Calculated properties

Q: What does r²SCAN+rVV10 give for orthorhombic IrNiSr2Ge2 in Ibam?
A: The mean Bader charge on strontium atoms is 1.20 e, the mean Bader charge on nickel atoms is -0.19 e, the mean Bader charge on iridium atoms is -0.95 e and the mean Bader charge on germanium atoms is -0.63 e.

Q: What does r²SCAN+rVV10 give for hexagonal AlMgLa3Te7 in P63?
A: The mean Bader charge on lanthanum atoms is 1.75 e, the mean Bader charge on magnesium atoms is 1.64 e, the mean Bader charge on aluminum atoms is 2.01 e and the mean Bader charge on tellurium atoms is -1.27 e.

Q: What does r²SCAN+rVV10 give for rhombohedral antimony selenide?
A: The mean Bader charge on antimony atoms is 0.98 e and the mean Bader charge on selenium atoms is -0.66 e.

Task: estimate the r2SCAN result for δ-Ga3Ni5.
Answer: mean Bader charge on nickel atoms -0.22 e and mean Bader charge on gallium atoms 0.37 e

Q: What does r2SCAN give for monoclinic CsAcTe2O6 in C2/c?
A: The mean Bader charge on cesium atoms is 0.88 e, the mean Bader charge on actinium atoms is 2.39 e, the mean Bader charge on tellurium atoms is 2.22 e and the mean Bader charge on oxygen atoms is -1.29 e.

Q: What does r2SCAN give for Gd3MnB7 in Cmcm?
A: The mean Bader charge on gadolinium atoms is 1.44 e, the mean Bader charge on manganese atoms is 0.67 e and the mean Bader charge on boron atoms is -0.71 e.

Q: What does r²SCAN+rVV10 give for monoclinic Ba2AsP in Cm?
A: The mean Bader charge on barium atoms is 1.26 e, the mean Bader charge on arsenic atoms is -1.20 e and the mean Bader charge on phosphorus atoms is -1.32 e.

Q: What does r2SCAN give for Y5TiP6 in C2/m?
A: The mean Bader charge on yttrium atoms is 1.82 e, the mean Bader charge on titanium atoms is 1.66 e and the mean Bader charge on phosphorus atoms is -1.79 e.

Q: What does r2SCAN give for orthorhombic PtAsS in Pca21?
A: The mean Bader charge on platinum atoms is -0.03 e, the mean Bader charge on arsenic atoms is 0.50 e and the mean Bader charge on sulfur atoms is -0.46 e.

Q: What does r2SCAN give for monoclinic PtPbLi4O6 in C2?
A: The mean Bader charge on lithium atoms is 0.91 e, the mean Bader charge on lead atoms is 2.02 e, the mean Bader charge on platinum atoms is 1.53 e and the mean Bader charge on oxygen atoms is -1.20 e.

Task: estimate the r2SCAN result for monoclinic CsVO9S2 in P21/c.
Answer: mean Bader charge on cesium atoms 0.94 e, mean Bader charge on vanadium atoms 2.34 e, mean Bader charge on sulfur atoms 4.07 e and mean Bader charge on oxygen atoms -1.27 e

Q: What does r2SCAN give for tetragonal RhFeMg in P4/nmm?
A: The mean Bader charge on magnesium atoms is 1.41 e, the mean Bader charge on iron atoms is 0.39 e and the mean Bader charge on rhodium atoms is -1.80 e.

Task: estimate the r2SCAN result for rhombohedral Ti12Zr6O in R-3m.
Answer: mean Bader charge on zirconium atoms -0.09 e, mean Bader charge on titanium atoms 0.17 e and mean Bader charge on oxygen atoms -1.50 e

Q: What does r²SCAN+U give for rhombohedral VAl4MgO8 in R3m?
A: The mean Bader charge on magnesium atoms is 1.74 e, the mean Bader charge on aluminum atoms is 2.58 e, the mean Bader charge on vanadium atoms is 1.47 e and the mean Bader charge on oxygen atoms is -1.69 e.

Task: estimate the r2SCAN result for tetragonal Ru5VTa4 in P4/mmm.
Answer: mean Bader charge on tantalum atoms 1.17 e, mean Bader charge on vanadium atoms 1.15 e and mean Bader charge on ruthenium atoms -1.16 e

Task: estimate the r2SCAN result for orthorhombic Ag4CaSr in Imm2.
Answer: mean Bader charge on strontium atoms 1.36 e, mean Bader charge on calcium atoms 1.40 e and mean Bader charge on silver atoms -0.69 e

Q: What does r2SCAN give for triclinic W2AgYO8 in P-1?
A: The mean Bader charge on silver atoms is 0.77 e, the mean Bader charge on yttrium atoms is 2.36 e, the mean Bader charge on tungsten atoms is 3.06 e and the mean Bader charge on oxygen atoms is -1.16 e.

Q: What does r2SCAN give for tetragonal CuZr2Mg in P4mm?
A: The mean Bader charge on magnesium atoms is 1.25 e, the mean Bader charge on zirconium atoms is 0.19 e and the mean Bader charge on copper atoms is -1.63 e.

Task: estimate the r2SCAN result for tetragonal Rh2MnMgC in P4/mmm.
Answer: mean Bader charge on magnesium atoms 1.60 e, mean Bader charge on manganese atoms 0.67 e, mean Bader charge on rhodium atoms -0.60 e and mean Bader charge on carbon atoms -1.06 e

Q: What does r²SCAN+rVV10 give for tetragonal Yb2Cs2SbP in P4mm?
A: The mean Bader charge on cesium atoms is 0.65 e, the mean Bader charge on ytterbium atoms is 1.30 e, the mean Bader charge on antimony atoms is -1.90 e and the mean Bader charge on phosphorus atoms is -1.99 e.

Q: What does r2SCAN give for Pa3Cu2Si4 in C2/m?
A: The mean Bader charge on protactinium atoms is 1.57 e, the mean Bader charge on copper atoms is -0.83 e and the mean Bader charge on silicon atoms is -0.76 e.

Task: estimate the r²SCAN+rVV10 result for Rb3Ge2Cl7 in I4/mmm.
Answer: mean Bader charge on rubidium atoms 0.88 e, mean Bader charge on germanium atoms 1.17 e and mean Bader charge on chlorine atoms -0.71 e

Task: estimate the r2SCAN result for monoclinic Sn2PdLa in P21/m.
Answer: mean Bader charge on lanthanum atoms 1.52 e, mean Bader charge on palladium atoms -1.03 e and mean Bader charge on tin atoms -0.25 e

Task: estimate the r2SCAN result for monoclinic Au3Ag2 in C2/m.
Answer: mean Bader charge on silver atoms 0.22 e and mean Bader charge on gold atoms -0.14 e